DFT results

Formula & Symmetry & Method & Result \\
\hline
Ru$_2$CoLa$_8$ & No. 12 & r2SCAN & V$_{zz}$(Co) 4.62 ×10²¹ V/m²; EFG asymmetry (Co) 0.55; absolute value of eQV_zz/h at the cobalt nucleus 46.9 MHz; position of the highest-frequency peak in the cobalt NQR spectrum 9.73 MHz; V$_{zz}$(Ru) -13.0 ×10²¹ V/m²; EFG asymmetry (Ru) 0.08 \\
Ru$_3$CrNb$_4$ & No. 123 & r2SCAN & V$_{zz}$(Cr) 2.51 ×10²¹ V/m²; EFG asymmetry (Cr) 0.00; absolute value of eQV_zz/h at the chromium nucleus 9.11 MHz; position of the highest-frequency peak in the chromium NQR spectrum 4.55 MHz \\
InRh$_2$Ba & No. 194 & r2SCAN & V$_{zz}$(Ba) -13.6 ×10²¹ V/m²; EFG asymmetry (Ba) 0.00; absolute value of eQV_zz/h at the barium nucleus 77.7 MHz; position of the highest-frequency peak in the barium NQR spectrum 38.8 MHz; V$_{zz}$(Rh) 0.58 ×10²¹ V/m²; EFG asymmetry (Rh) 0.00 \\
AgTaO$_7$Se$_2$ & No. 63 & r²SCAN+rVV10 & V$_{zz}$(Se) -39.0 ×10²¹ V/m²; EFG asymmetry (Se) 0.39 \\
SnY$_2$S$_4$ & No. 227 & r²SCAN+rVV10 & V$_{zz}$(Y) -3.05 ×10²¹ V/m²; EFG asymmetry (Y) 0.00; V$_{zz}$(Sn) 0.00 ×10²¹ V/m²; V$_{zz}$(S) 4.15 ×10²¹ V/m²; EFG asymmetry (S) 0.00; absolute value of eQV_zz/h at the sulfur nucleus 6.96 MHz \\
Mg2HfZr & P4mm & r2SCAN & V$_{zz}$(Hf) -1.72 ×10²¹ V/m²; EFG asymmetry (Hf) 0.00; absolute value of eQV_zz/h at the hafnium nucleus 140 MHz; position of the highest-frequency peak in the hafnium NQR spectrum 30.0 MHz; V$_{zz}$(Zr) -2.83 ×10²¹ V/m²; EFG asymmetry (Zr) 0.00 \\
Pu$_2$Tl$_2$Br$_7$ & No. 65 & r²SCAN+U & V$_{zz}$(Tl) 1.32 ×10²¹ V/m²; EFG asymmetry (Tl) 0.37 \\
Pt3Sn & P63/mmc & r2SCAN & V$_{zz}$(Sn) -4.68 ×10²¹ V/m²; EFG asymmetry (Sn) 0.00 \\